Simulation summary

PBE0-D3(BJ) gives gaseous W(PF3)5 a d$_{min}$(W-P), central atom to ligand of 2.235 Å, a d$_{max}$(W-P), center to ligand of 2.340 Å, a central W atomic charge from intrinsic atomic orbitals of -0.65 e and a q(W) of the central atom from Bader analysis of 0.74 e. PBE0-D3(BJ) gives gaseous W(PF3)4 a d$_{min}$(W-P), central atom to ligand of 2.217 Å, a d$_{max}$(W-P), center to ligand of 2.339 Å, a central W atomic charge from intrinsic atomic orbitals of -0.51 e and a q(W) of the central atom from Bader analysis of 0.71 e.